DFT results

K₂NaGaAs₂ (space group Ibam, no. 72), under biaxial strain of -3% in the (001) plane
functional: PBEsol
remark: doubtful
static dielectric constant: 13.3